First-principles data

crystal & space group & case & theory & remark & result \\
\hline
Ga4PAsSb2 & Cm & ε_biax = -0.8% in the (001) plane & optB88-vdW & - & E(ε) − E(0) 1.137 meV per atom; average in-plane stress (σxx + σyy)/2 (tensile > 0) -0.857 GPa \\
Bi5Sb3 & R3m & [11-20] axis strained uniaxially by +0.8% & r2SCAN & - & E(ε) − E(0) 0.294 meV per atom; stress along the uniaxial loading direction (positive for tension) 0.432 GPa \\
lonsdaleite Ge & - & +3.6% biaxial strain in (0001), no Poisson relaxation & SevenNet-l3i5 (machine-learned potential) & - & E(ε) − E(0) 22.12 meV per atom; average in-plane stress (σxx + σyy)/2 (tensile > 0) 3.785 GPa \\
AgAuNi4Sn4 & Pm & +1.2% uniaxial strain along [010] & SevenNet-l3i5 (machine-learned potential) & - & E(ε) − E(0) 0.466 meV per atom; stress along the uniaxial loading direction (positive for tension) 0.757 GPa \\
Nb3WO8 & P2/m & -1% uniaxial strain along [010] & PBEsol & doubtful & E(ε) − E(0) 0.971 meV per atom \\
Zn2CdO3 & Imm2 & ε_biax = +1.5% in the (001) plane & PBEsol & - & E(ε) − E(0) 1.318 meV per atom; average in-plane stress (σxx + σyy)/2 (tensile > 0) 1.058 GPa \\
Sn2CuCo & P-3m1 & ε_biax = -1% in the (11-20) plane & PET-MAD-S 1.6 (machine-learned potential) & - & E(ε) − E(0) 1.529 meV per atom; average in-plane stress (σxx + σyy)/2 (tensile > 0) -1.373 GPa \\
Cd2SSe & P3m1 & ε_biax = +2.25% in the (11-20) plane & MACE-MPA-0+D3(BJ) (machine-learned potential) & - & E(ε) − E(0) 5.714 meV per atom; average in-plane stress (σxx + σyy)/2 (tensile > 0) 1.548 GPa \\
FeNi3 & R-3m & +2% biaxial strain in (0001), no Poisson relaxation & SevenNet-0 (machine-learned potential) & - & E(ε) − E(0) 7.583 meV per atom; average in-plane stress (σxx + σyy)/2 (tensile > 0) 5.606 GPa \\
SnSi3O8 & Cmmm & [001] axis strained uniaxially by -1.6% & rigid-ion Morse (force field) & - & E(ε) − E(0) 2.985 meV per atom; stress along the uniaxial loading direction (positive for tension) -6.623 GPa \\
ZrLa2MgO6 & P21/c & [100] axis strained uniaxially by -0.75% & MACE-MPA-0 (machine-learned potential) & - & E(ε) − E(0) 0.446 meV per atom; stress along the uniaxial loading direction (positive for tension) -1.393 GPa \\
low clinoenstatite MgSiO3 & - & shear strain of +2.25% between the [010] and [001] directions & rigid-ion Morse (force field) & - & E(ε) − E(0) 1.166 meV per atom; shearing stress 1.544 GPa \\
Sn2SeTe & Cm & +1.5% strain along the [001] axis, no transverse cell relaxation & PBEsol & - & E(ε) − E(0) 1.372 meV per atom; stress along the uniaxial loading direction (positive for tension) 1.185 GPa \\
ZrS2 & - & sheet, -0.75% uniaxial strain along a shortest lattice vector & PET-OMAD-S+D3(BJ) (machine-learned potential) & - & E(ε) − E(0) 0.492 meV per atom; σ2D (uniaxial, tensile positive) -0.563 N/m \\
Nb2TiCN2 & Imm2 & [001] axis strained uniaxially by +1.5% & PET-OMAD-S (machine-learned potential) & - & E(ε) − E(0) 2.507 meV per atom; stress along the uniaxial loading direction (positive for tension) 5.161 GPa \\
MnMoGe2 & P21 & +1% biaxial strain in the (001) plane & MACE-MPA-0 (machine-learned potential) & - & E(ε) − E(0) 2.095 meV per atom; average in-plane stress (σxx + σyy)/2 (tensile > 0) 2.214 GPa \\